DFT results

crystal, symmetry, functional, magnetic moment per atom [Bohr magnetons per atom]
ScRu2Al, P4/mmm, r2SCAN meta-GGA, 0.00
PbGeTeO6, P312, HSE06 hybrid DFT, 0.00
NaLiCl2, I41/amd, r²SCAN+rVV10, 0.00
ordered Ca3GeSe1.5S2.5, Pm, HSE06 hybrid DFT, 0.00
TlNi2S2, I4/mmm, r2SCAN meta-GGA, 0.00
CuTeSeCl, P21/c, r²SCAN+D4, 0.00
Cs2GaBiH2, Imm2, r²SCAN+rVV10, 0.00
ThIn, Pbcm, r2SCAN meta-GGA, 0.00
Au3TaTe4, P-43m, r2SCAN meta-GGA, 0.00
Sr6HgIn4, P4/mmm, r2SCAN meta-GGA, 0.00
LiYPt2, Fm-3m, DFT (PBEsol), 0.00
BaCu6P2, P4/mmm, r2SCAN meta-GGA, 0.00